Within HSE06, the complex formed by substitutional P on the Ge site and O in an interstitial position in zincblende Si0.5Ge0.5 in F-43m (an ordered alloy, charge 0, spin 1/2, about Cs symmetry, nucleus: Si with 1 P at 2.31 Å and 3 Ge at 2.39 to 2.41 Å, 2.31 Å from the atom with the most spin) (remark: this charge is never the stable one; probably depends on the cell's size; sensitive to the k-mesh; the isotropic part lacks core polarization) is found to have a Si-29 contact hyperfine constant of -30.7 MHz and an anisotropic part b of the silicon-29 hyperfine interaction (where A∥ = a + 2b) of -3.42 MHz.

Within PBEsol on HSE06 geometries, substitutional Cr on the Si site in β-silicon carbide (3C polytype, charge +1, spin 1/2, about D2d symmetry, nucleus: Si with 4 C at 1.88 to 1.89 Å, 4.36 Å from the atom with the most spin, mean of 4 alike) (remark: the isotropic part lacks core polarization) is found to have a Si-29 contact hyperfine constant of -1.12 MHz and an anisotropic part b of the silicon-29 hyperfine interaction (where A∥ = a + 2b) of -0.24 MHz.

Within DD-PBE0 on HSE06 geometries, the complex formed by a substitutional S impurity and F in an interstitial position in diamond cubic silicon (charge 0, spin 1/2, about Cs symmetry, nucleus: Si with 4 Si at 2.36 to 2.37 Å, 5.88 Å from the atom with the most spin, mean of 3 alike) (remark: probably depends on the cell's size; sensitive to the k-mesh; the isotropic part lacks core polarization) is found to have a Si-29 contact hyperfine constant of -19.5 MHz and an anisotropic part b of the silicon-29 hyperfine interaction (where A∥ = a + 2b) of -0.30 MHz.

Within r²SCAN on HSE06 geometries, Si on Hf's site next to Si on Hf's site in HfSiO4 in I41/amd (charge +3, spin 3/2, about C1 symmetry, nucleus: Si with 4 O at 1.60 to 1.70 Å, 1.7 Å from the atom with the most spin) (remark: the isotropic part lacks core polarization) is found to have a Si-29 contact hyperfine constant of 11.6 MHz and an anisotropic part b of the silicon-29 hyperfine interaction (where A∥ = a + 2b) of -0.32 MHz.

Within HSE06, Si on In's site next to Zn on In's site in bixbyite In2O3 in Ia-3 (charge +1, spin 1/2, on the In site with 6 O at a mean 2.19 Å and the In site with 6 O at a mean 2.19 Å, about C1 symmetry, nucleus: Si with 4 O at 1.65 to 1.68 Å, part of the defect, 2.63 Å from the atom with the most spin) (remark: a lower, rearranged state exists; the isotropic part lacks core polarization) is found to have a Si-29 contact hyperfine constant of 16.6 MHz and an anisotropic part b of the silicon-29 hyperfine interaction (where A∥ = a + 2b) of -0.53 MHz.

Substitutional Ag on the Si site in β-silicon nitride in P6_3/m (charge 0, spin 3/2, about Cs symmetry, nucleus: Si with 4 N at 1.71 to 1.74 Å, 4.13 Å from the atom with the most spin, mean of 2 alike) was studied in DD-PBE0 on HSE06 geometries (remark: the isotropic part lacks core polarization), where its Si-29 contact hyperfine constant equals 5.14 MHz and its anisotropic part b of the silicon-29 hyperfine interaction (where A∥ = a + 2b) equals -0.53 MHz.

Within PBEsol on HSE06 geometries, the complex formed by substitutional As on the Si site and substitutional Sn on the Si site in alpha-quartz silica (charge 0, spin 1/2, about C1 symmetry, nucleus: Si with 4 O at 1.60 to 1.63 Å, 3.18 Å from the atom with the most spin) (remark: this charge is never the stable one; the isotropic part lacks core polarization) is found to have a Si-29 contact hyperfine constant of -8.39 MHz and an anisotropic part b of the silicon-29 hyperfine interaction (where A∥ = a + 2b) of -2.16 MHz.

Within HSE06, substitutional Ni on the Si site in sinoite (disilicon dinitride oxide) (charge -2, spin 1, about C1 symmetry, nucleus: Si with 1 O at 1.57 Å and 3 N at 1.74 to 1.75 Å, 3.06 Å from the atom with the most spin) (remark: the isotropic part lacks core polarization) is found to have a Si-29 contact hyperfine constant of -8.22 MHz and an anisotropic part b of the silicon-29 hyperfine interaction (where A∥ = a + 2b) of -0.84 MHz.

Within HSE06, the complex formed by substitutional Ca on the Zr site and substitutional Si on the Zr site in baddeleyite (zirconia) (charge -1, spin 1/2, about C1 symmetry, nucleus: Si with 4 O at 1.62 to 1.69 Å, part of the defect, 3.0 Å from the atom with the most spin) (remark: this charge is never the stable one; the isotropic part lacks core polarization) is found to have a Si-29 contact hyperfine constant of 11.9 MHz and an anisotropic part b of the silicon-29 hyperfine interaction (where A∥ = a + 2b) of -0.40 MHz.